Computed values

| crystal | space group | functional | permittivity at 633 nm (ε1) | permittivity at 633 nm (ε2) |
|---|---|---|---|---|
| ScZn₈ | I4/mmm, No. 139 | r2SCAN meta-GGA | -23 | 28 |